crystal & system & functional & remark & O 1s binding energy shift without final-state effects, relative to the O average in the defect-free film [eV] & ΔE$_B$(O 1s, initial state) with respect to the same site in the defect-free cell [eV] \\
\hline
low-density amorphous structure of InGaZnO$_4$ at 5.24 grams per cubic centimetre & O atom (bonded to 1 Ga and 2 Zn; 3.43 Å from the defect) at an O vacancy (charge 0; the missing O was bonded to 2 In and 1 Zn; nearest metals In at 1.8 Å, Zn at 2.1 Å, In at 2.5 Å, Ga at 3.1 Å and Ga at 3.6 Å) & r2SCAN & not checked against measurements; a learned potential made the glass; with the core hole its sign may differ & -0.41 & -0.03 \\